Computed values

r2SCAN+rVV10 gives CsNaHg2Br6 (space group R-3) an electric field gradient (EFG) V_zz at cesium nuclei of -6.49 ×10²¹ V/m², a η of the EFG at Cs of 0.00, a magnitude of the Cs quadrupole coupling constant of 0.539 MHz, a highest Cs NQR frequency of 0.115 MHz, an electric field gradient (EFG) V_zz at sodium nuclei of 0.047 ×10²¹ V/m² and a η of the EFG at Na of 0.00.

r²SCAN predicts that Cr2CoNi6 (space group Fmmm) has an electric field gradient (EFG) V_zz at chromium nuclei of -0.44 ×10²¹ V/m², a η of the EFG at Cr of 0.79, a magnitude of the Cr quadrupole coupling constant of 1.60 MHz, a highest Cr NQR frequency of 0.876 MHz, an electric field gradient (EFG) V_zz at cobalt nuclei of 3.23 ×10²¹ V/m² and a η of the EFG at Co of 0.44.